With DD-PBE0 on HSE06 geometries, we obtain for cobalt incorporated on the lanthanum sublattice (Co_La) in A-type lanthanum(III) oxide (charge -2, spin 1, about C1 symmetry, nucleus: Co with 3 O at 1.91 to 2.29 Å and 2 La at 3.08 to 3.10 Å, part of the defect and with the most spin) (remark: not checked against measurements) a ⁵⁹Co nuclear quadrupole coupling constant of 98.9 MHz.
Calculations on cobalt incorporated on the titanium sublattice (Co_Ti) in rutile (titania) (charge -2, spin 3/2, about D2h symmetry, nucleus: Co with 6 O at 2.05 to 2.08 Å, part of the defect and with the most spin) with r²SCAN on HSE06 geometries (remark: not checked against measurements) yield a ⁵⁹Co nuclear quadrupole coupling constant of -92.7 MHz.
Calculations on cobalt at an interstitial site (Co_i) in ZB gallium(III) arsenide (charge +1, spin 1, about Td symmetry, nucleus: Co with 4 Ga at 2.57 Å and 6 As at 2.83 Å, part of the defect and with the most spin) with HSE06 (remark: not checked against measurements) yield a ⁵⁹Co nuclear quadrupole coupling constant of 0.00 MHz.